According to ωB97M-V/SMD//B3LYP-D4, Si–H bond scission in SiH(OH)2-H by F⁻(aq) (explicit solvation by 3 further H2O, 1 mol dm⁻³ etchant, by an associative mechanism) (remark: this method missed its lab check; in ωB97M-V/SMD it lies below a neighboring minimum, so is no barrier from that side) has a ΔG‡ for H transfer via TS3 measured from the separated reactants at 25 °C of 47.7 kJ/mol. According to LC-ωPBE-D3(BJ)/SMD//B3LYP-D4, Zr–O bond cleavage in Zr(OH)2F-OZr(OH)3 (a cluster model of ZrO2) by H2O2 in aqueous solution with the reagent's O–O bond left intact (3 additional explicit water molecules, 1 M etchant, pathway in which the metal first binds the incoming group) (remark: this method missed its lab check; in ωB97M-V/SMD it lies below a neighboring minimum, so is no barrier from that side; includes the metal's uptake of water; the metal may hold too few waters; forms with a further bridge, which can be much lower, were left out) has a ΔG‡ for H transfer via TS3 measured from the separated reactants at 25 °C of -90.1 kJ/mol. According to PBE0-D3(BJ)/SMD//B3LYP-D4, breaking of the Si-H bond of SiF3-H by HF2⁻ ions accompanied by NH4⁺ in aqueous solution (with 3 extra water molecules treated explicitly, 1 mol L⁻¹ preassembled etchant, via an associative pathway) (remark: this method missed its lab check; in ωB97M-V/SMD it lies below a neighboring minimum, so is no barrier from that side) has a relative Gibbs energy of TS3 (Si-O scission and H transfer, 25 °C, separated reactants = 0) of -0.4 kJ/mol. According to LC-ωPBE-D3(BJ)/SMD//B3LYP-D4, the cleavage of the Si-H bond of SiH(GeH3)2-H (a cluster model of SiGe) by OH⁻ with N(CH3)4⁺ in aqueous solution (with 3 extra water molecules treated explicitly, 1 mol L⁻¹ preassembled etchant, via an associative pathway) (remark: this method missed its lab check; in ωB97M-V/SMD it lies below a neighboring minimum, so is no barrier from that side) has a ΔG‡ for H transfer via TS3 measured from the separated reactants at 25 °C of 52.9 kJ/mol.